Calculated properties

When Rh2VSi [I4/mmm] is calculated with r2SCAN, the computed energy band gap is 0.00 eV. We ran HSE06 on CsMg2Zn2P3 [P-4m2, tetragonal] and found that its computed energy band gap is 1.82 eV. We ran HSE06 on Ag8GeTe6 [Pmn2_1, orthorhombic] and found that its computed energy band gap is 0.71 eV. In the lab, Ag8GeTe6 (F-43m) shows an optical gap of 0.47 eV (295 K, absorption edge). When SrSiTeO6 [P-31c, trigonal] is calculated with HSE06, the computed energy band gap is 5.45 eV. When Dy3Zn11 [Immm, orthorhombic] is calculated with r2SCAN (remark: 4f levels left out), the computed energy band gap is 0.00 eV. When Cs3Ta2S11 [P2_1/c, monoclinic] is calculated with HSE06, the computed energy band gap is 2.66 eV. We ran HSE06 on Pd14AgAu [Amm2] and found that its computed energy band gap is 0.00 eV. We ran HSE06 on La3PSe6 [Cmc2_1, orthorhombic] and found that its computed energy band gap is 2.17 eV.